Calculations on PdPt2Ni [#47] (uniaxial strain ∥ [010]: -1.2%) with LDA (remark: doubtful) yield an energy relative to the unstrained cell of 0.742 meV/atom and a uniaxial stress, positive in tension of -1.502 GPa.
Calculations on Hf2ZrO6 [P-3m1] with PBE yield a calculated band gap of 3.50 eV.
With MACE-MPA-0 (machine-learned potential), we obtain for AlBN2 [#115] a volume of 8.1 Å³ per atom.
With PBE, we obtain for VZnAs [#5] (remark: doubtful: it includes the strain energy of another functional's geometry) an energy of formation of -0.04 eV per atom.
With PBE, we obtain for Pb2HgSe3 [#164] (under 1.5 GPa) a lattice constant a of 4.280 Å, a lattice constant c of 10.29 Å, a density of 8.665 g/cm³, a mean distance to the nearest neighbour of 2.985 Å, a shortest distance from Se to its first shell of neighbours of 2.913 Å and a longest distance from Se to its first shell of neighbours of 3.059 Å.
With optB88-vdW, we obtain for Ga2TiO5 [C2/c] (-0.8% uniaxial strain along [010]) a volume of 10.5 Å³ per atom.
With EAM (force field), we obtain for Fe4Co3 [#166] (remark: without LO-TO splitting) a top optical phonon of 285 cm⁻¹.
With r²SCAN, we obtain for CdHgO2 [#123] (+3% isotropic strain within the (001) plane) a density of states within about 0.2 eV of the Fermi level of 0.123 states/eV per atom.